First-principles data

r2SCAN meta-GGA gives VFeSi (P-62m) a bulk modulus B_0 of 181 GPa.
r2SCAN meta-GGA predicts that Rh12Na2Ge7 (No. 174) has a bulk modulus B_0 of 166 GPa.
DFT (PBEsol) gives TaHf2C2 (No. 15) a bulk modulus B_0 of 206 GPa.
r2SCAN+rVV10 predicts that ZnSbO2Cl (P21/m) has a bulk modulus B_0 of 52 GPa.
r2SCAN meta-GGA predicts that Ni3Zr2Si (No. 194) has a bulk modulus B_0 of 177 GPa.
DFT (PBEsol) gives CuSb (No. 194) a bulk modulus B_0 of 98 GPa.
r2SCAN meta-GGA gives PtFeZr4 (No. 97) a bulk modulus B_0 of 124 GPa.
r2SCAN meta-GGA gives BeCd4Te5 (No. 82) a bulk modulus B_0 of 43 GPa.
r2SCAN+rVV10 predicts that SnPd2Sr2 (No. 43) has a bulk modulus B_0 of 56 GPa.
r2SCAN meta-GGA gives Pd12Zr3Mg (No. 123) a bulk modulus B_0 of 171 GPa.
r2SCAN+U+rVV10 predicts that β-CuB4O7 has a bulk modulus B_0 of 234 GPa.
r2SCAN meta-GGA gives IrFe3 (No. 225) a bulk modulus B_0 of 222 GPa.
r2SCAN meta-GGA gives Ga2Sr3O6 (No. 139) a bulk modulus B_0 of 126 GPa.
r2SCAN+rVV10 predicts that MnTl2Cl4 (No. 139) has a bulk modulus B_0 of 31 GPa.
r2SCAN meta-GGA predicts that Sn8Cd4Be3RuP16 (No. 82) has a bulk modulus B_0 of 71 GPa.
r2SCAN+rVV10 predicts that Hf7Ca2O16 (No. 148) has a bulk modulus B_0 of 199 GPa.